According to hybrid DFT (HSE06), wurtzite AlN with La on 33.3% of the cation sites (stress-free, one quasi-random Al32La16N48 cell, single domain) (remark: not checked against measurements) has a 33 component of the piezoelectric stress tensor e of 1.12 C/m2, a 31 component of the piezoelectric stress tensor e of -0.84 C/m2, a 15 component of the piezoelectric stress tensor e of -0.77 C/m2 and an effective piezoelectric stress coefficient e31,f of a clamped film of -1.33 C/m2.
At the r2SCAN molecular dynamics level, the recoil ejection of F from the surface of F-covered Si(111) with one F adsorbed on each first-layer Si atom (outermost F atom with 1 F-Si bond to the surface, 6.78 eV recoil along the outward surface normal, 1.15 nm² cell, 0 K, single trajectory) shows a maximum restoring force F_max on F of 4.33 eV/Å, a displacement of F along the outward surface normal at the maximum restoring force of 0.53 Å, a trajectory angle to the surface normal upon detachment of the fluorine of 0 °, an E_kin,∥(F) on clearing the surface of 0.00 eV, a lattice kinetic energy as the departing F atom clears the slab of 0.26 eV and a maximum atomic displacement in the slab as the F atom clears the surface of 0.55 Å.
According to scalar-relativistic r2SCAN, an isolated Mn⁰–Ru⁰ atom pair (minimum-energy electronic state among those found) has a highest occupied orbital eigenvalue ε_H at 2 Å of -4.10 eV.
At the rev-vdW-DF2//r2SCAN+rVV10 level, H2O adsorbed on a full inhibitor layer of butanethiol (bound by BuSH + OH* → C4H9S* + H2O; 2.7 per nm²) on amorphous TiO2 with 4.1 OH per nm² (1.46 nm² cell) (remark: r2SCAN+rVV10 missed its lab check on layers' densities and losses; one patch of a glass that a learned potential made) shows an adsorption energy of the intact molecule, negative when bound of -0.76 eV.